First-principles data

Within r2SCAN+U, ZnCrF6 (R-3) (element: Li) is found to have a mean binding energy of Li in the voids of 5.18 eV per atom, a mean voltage on filling with Li of 5.18 V, a swelling on filling with Li of 5.7 %, a Li atoms taken up per formula unit of 1 and an energy above rivals once filled with Li of 22 meV per atom. Within r2SCAN+rVV10, BaTc2Sb2 (I4/mmm) is found to have a volume of 25.4 Å³/atom. CoRuF$_{6}$ (R-3) was studied in r2SCAN+U, where its density equals 4.56 g/cm³ and its energy above competing phases equals -37 meV/atom. Within r2SCANh, MgZnP$_{4}$ (Pc) is found to have a volume of 21.3 Å³/atom. LiMnN (P4$_{2}$/mmc) was studied in DFT-r2SCAN, where its calculated band gap equals 0.98 eV. Within DFT-PBE, Ti$_{7}$Mo$_{2}$Al$_{5}$ (R-3m) is found to have a shear modulus of 52.9 GPa and a Young's modulus of 140 GPa. Within r2SCAN linear response, mean field, rock-salt manganese telluride is found to have a mean-field Néel temperature by linear response of 124 K. Within r2SCAN+rVV10, Cu$_{2}$SiSe$_{3}$ (Cc) is found to have a formation energy of -0.34 eV/atom.